At the B3LYP-D4/C-PCM with 12 explicit outer waters level, [Hg(NH3)5]2+ in water (trig. bipyramidal, 2S + 1 = 1) shows a mean bond length from Hg to ammonia of 2.395 Å, a number of hydrogen bonds donated to the outer waters of 7 and a number of hydrogen bonds accepted from the outer waters of 0.00.